DFT results

Within HSE06 on r2SCAN geometries, an In atom (with a share of the trapped electrons; neighbours O at 2.11, 2.25, 2.34 and 2.50 Å; nearest metal In at 3.25 Å; 2.19 Å from the defect) at an O vacancy (charge 0; the missing O was bonded to 1 In, 1 Ga and 1 Zn; nearest metals Zn at 2.2 Å, In at 2.2 Å, Ga at 2.6 Å, Zn at 3.2 Å and Zn at 3.3 Å) in underdense amorphous InGaZnO4 of density 5.53 g/cm³ (remark: such values missed their lab check, which had only other elements; a learned potential made the glass; it may ionize in a larger cell) is found to have an indium-115 quadrupolar coupling C_Q of -299 MHz and a quadrupolar asymmetry parameter η_Q of 0.35.
Within r²SCAN, an In atom (bonded to 5 O and 1 H; to 6 O without the defect; 1.87 Å from the defect) at an O vacancy holding one H (charge -1; as H on metal; the missing O was bonded to 2 In and 2 Zn; nearest metals In at 1.3 Å, In at 1.7 Å, In at 2.8 Å, Zn at 3.8 Å and Ga at 3.8 Å) in amorphous In-Ga-Zn oxide (In:Ga:Zn = 3:1:2) (remark: such values missed their lab check, which had only other elements; a learned potential made the glass; metals trap two of the electrons, and in HSE06 such forms are almost never as stable as charge +1) is found to have an indium-115 quadrupolar coupling C_Q of 114 MHz and a quadrupolar asymmetry parameter η_Q of 0.35.
Within LAK on r2SCAN geometries, an In atom (bonded to 5 O; 3.99 Å from the defect) (the lower in coupling of 2 such) at an O vacancy (charge 0; the missing O was bonded to 4 In; nearest metals In at 2.0 Å, In at 2.0 Å, In at 2.4 Å, In at 2.7 Å and In at 4.0 Å) in am-In2O3 (remark: such values missed their lab check, which had only other elements; a learned potential made the glass; it may ionize in a larger cell) is found to have an indium-115 quadrupolar coupling C_Q of -178 MHz.
An In atom (bonded to 6 O; 3.66 Å from the defect) at interstitial H (charge -1; as a hydroxyl; nearest metals In at 2.5 Å, In at 2.6 Å, In at 2.8 Å, In at 2.8 Å and Zn at 3.4 Å) in amorphous phase of In-Ga-Zn-O with 10:1:1 cation stoichiometry was studied in r²SCAN (remark: such values missed their lab check, which had only other elements; a learned potential made the glass; it may ionize in a larger cell; metals trap two of the electrons, and in HSE06 such forms are almost never as stable as charge +1; the sign means little, as η is near 1), where its indium-115 quadrupolar coupling C_Q equals -199 MHz and its quadrupolar asymmetry parameter η_Q equals 0.98.